[rev-vdW-DF2] decomposition of adsorbed Ru(CH2CHCHCH2)(CO)3 to adsorbed Ru(CO)3 and CH2CHCHCH2 over the ruthenium (0001) surface with 1.9 preadsorbed CH2CHCHCH2 per square nanometer, slab cell with a surface area of 1.59 nm²: transition-state Ru–C bond length for the bond being broken = 2.83 Å, abs(ν_imag) at the TS, rigid slab = 41 cm-1, net atomic Bader charges summed over the adsorbate in the transition state = -1.49 e, zero-point energy contribution to the forward activation barrier = -0.03 eV